Computed values

| Compound | Symmetry | Method | Computed bandgap energy [eV] |
|---|---|---|---|
| Li$_6$H$_5$F | C2/m | DFT (r2SCAN) | 4.5 |
| Ca8PdCu2 | Cm | DFT (r2SCAN) | 0.0 |
| LiTl$_2$VCl$_5$ | Cmc2$_1$ | hybrid DFT (HSE06) | 2.8 |
| K$_3$NaCr$_2$O$_8$ | C2/c | hybrid DFT (HSE06) | 4.5 |